According to rev-vdW-DF2//r2SCAN+rVV10, the reaction Br(g) → Br(surface) on initially unpassivated, dimerized silicon (100) in the buckled p(2×2) structure, after adsorbing 3.4 bromine atoms per nm² (surface unit cell of 1.18 nm²) (remark: r2SCAN+rVV10 missed its lab check on metals) has a coverage-averaged reaction energy, 0 → this coverage of -3.50 eV.
At the rev-vdW-DF2//r2SCAN+rVV10 level, the reaction H2S(g) → S(surface) + H2(g) on initially bare Al(110), after adsorbing 1.1 S per nm² (0.90 nm² cell) (remark: r2SCAN+rVV10 missed its lab check) shows a coverage-averaged reaction energy, 0 → this coverage of -1.68 eV.